vdW-DF3-opt1 predicts that V substituting for W (site 2 of 2) in TaW3Mo4 (space group Pmmm) (1 in 12) has an average DOS within approximately ±0.4 eV of the Fermi level of 0.489 states/eV per atom.

r2SCAN gives Co₈LiZn₃Ge₄ (space group I4/mmm, #139) a crystal density of 8.793 g/cm3, an average nearest-neighbor distance of 2.420 Å, an a of 5.678 Å, a c lattice constant of 11.31 Å, a mean interatomic distance between zinc and its 14 nearest neighbouring atoms of 2.645 Å and a mean interatomic distance between lithium and its 14 nearest neighbouring atoms of 2.649 Å.

r2SCAN+SOC gives arsenic at the antimony position (site 1 of 2) in Sc₈SnSb₅ (space group I4̄, #82) (1 of 10 replaced) an average DOS within approximately ±0.4 eV of the Fermi level of 0.912 states/eV per atom.

HSE06 gives lead at the silicon position (5-fold site) in CaCu₄Si₃ (space group P4/mmm, #123) (1 of 12 replaced) (remark: doubtful) a substitution energy E_sub of 0.57 eV.

LDA gives bromine at the tellurium position (site 4 of 4) in ordered Hg₀.₂₅Zn₀.₇₅Te (space group R3m, #160) (1 of 16 replaced) a calculated energy of the lowest unoccupied state relative to the highest occupied state of 0.000 eV.

PBEsol gives the (0001) Ca₄Pd₂Au surface (space group R3̄m, #166) (slab thickness = 8.1 Å) a calculated band gap of 0.00 eV.

r2SCAN+rVV10 predicts that Fe substituting for Mo (next to 1 S, 2 Se and 3 Te) in Mo3S2SeTe3 (space group Cm) (1 in 15) has a substitution energy E_sub of 2.32 eV.

MS-B86bl gives Ta₅WAs₆ (space group Amm2, #38) an average DOS within approximately ±0.4 eV of the Fermi level of 0.486 states/eV per atom.

rev-vdW-DF2 predicts that scandium at the hafnium position in HfPd₂Ag (space group P4/mmm, #123) (1 of 8 replaced) (remark: doubtful: it includes the strain energy of another functional's geometry) has a substitution energy E_sub of -0.37 eV.

N12 predicts that the (110) YSc₄Ir₅ surface (space group P4/mmm, #123) (slab thickness = 9.1 Å) has a work function Φ of 3.67 eV.

r2SCAN+rVV10 predicts that the (110) surface of Ni5As (space group C2/m) (12.2 Å film) has a work function Φ of 5.03 eV.

r2SCAN gives platinum at the nickel position (site 3 of 4) in NiFe (space group R3m, #160) (6.25% Pt substitution) an average DOS within approximately ±0.4 eV of the Fermi level of 0.857 states/eV per atom, a spin polarization near the Fermi level of -66.86 %, a cell spin magnetic moment of 56.28 μB and a highest spin moment of any atom of 2.945 μB.

HISS gives Sr₂PbSnO₆ (space group P2₁/c, #14) a calculated Eg^dir of 2.984 eV.

r2SCAN+D3(BJ)-ATM gives niobium at the zinc position in stannite CZGS (1 of 5 replaced) a substitution energy E_sub of 1.58 eV.

BEEF-vdW gives bismuth at the antimony position (next to 3 Hf and 2 Mo) in HfMoSb₄ (space group Cm, #8) (1 of 32 replaced) (remark: doubtful: it includes the strain energy of another functional's geometry) a substitution energy E_sub of 0.60 eV.

vdW-DF2 gives Cs2AgAs (space group Cmcm) a volume per atom of 40.4 Å^3/atom.